DFT results

With r²SCAN, we obtain for CaPdAu2 (P4/mmm) an intensity reflection coefficient at 450 nm of 44 %, an intensity reflection coefficient at 550 nm of 53 %, an intensity reflection coefficient at 633 nm of 66 % and an intensity reflection coefficient at 650 nm of 68 %.
With HSE06, we obtain for Fe2SnCl6 (C2/m) a calculated energy band gap of 3.27 eV.